| compound | case | theory | remark | O 1s binding energy shift without final-state effects, relative to the O average in the defect-free film [eV] | initial-state O 1s core-level binding energy shift relative to the same atom in the defect-free structure [eV] |
|---|---|---|---|---|---|
| amorphous multicomponent oxide with In, Ga and Zn cations in a mole ratio of 4:1:1 | O atom (bonded to 2 In, 1 Ga and 1 Zn; 3.26 Å from the defect) at interstitial H (charge +1; as a hydroxyl; nearest metals In at 2.7 Å, Ga at 2.7 Å, In at 2.7 Å, In at 2.8 Å and In at 2.9 Å) | r2SCAN | not checked against measurements; a learned potential made the glass; without the cell's charged background, about 0.2 eV higher per unit of positive charge; with the core hole its sign may differ | -0.36 | 0.08 |
| InGaZnO4 (amorphous, quench rate = 3 K/ps) | O atom (bonded to 1 In, 1 Ga and 2 Zn; 2.88 Å from the defect) at an O vacancy (charge +2; the missing O was bonded to 1 In, 1 Ga and 2 Zn; nearest metals Zn at 2.1 Å, Zn at 2.3 Å, In at 2.5 Å, Zn at 3.0 Å and Ga at 3.1 Å) | r2SCAN | not checked against measurements; a learned potential made the glass; includes a lasting rearrangement of the glass; without the cell's charged background, about 0.2 eV higher per unit of positive charge; with the core hole its sign may differ | 0.29 | 0.18 |
| amorphous Ga-Zn mixed oxide with a molar Ga-to-Zn ratio of 5:1 | O atom (bonded to 3 Ga; 2.40 Å from the defect) at an O vacancy (charge +2; the missing O was bonded to 3 Ga and 1 Zn; nearest metals Ga at 1.9 Å, Zn at 2.4 Å, Ga at 2.4 Å, Ga at 2.5 Å and Ga at 3.2 Å) | r2SCAN | not checked against measurements; a learned potential made the glass; without the cell's charged background, about 0.2 eV higher per unit of positive charge; with the core hole its sign may differ | 1.37 | 0.65 |
| amorphous multicomponent oxide with In, Ga and Zn cations in a mole ratio of 1:1:2 | O atom (bonded to 1 In and 3 Zn; 3.32 Å from the defect) at an O vacancy (charge 0; the missing O was bonded to 1 Ga and 2 Zn; nearest metals Ga at 1.5 Å, Zn at 1.6 Å, Zn at 1.7 Å, Zn at 3.2 Å and Ga at 3.3 Å) | r2SCAN | not checked against measurements; a learned potential made the glass; with the core hole its sign may differ | -0.26 | -0.04 |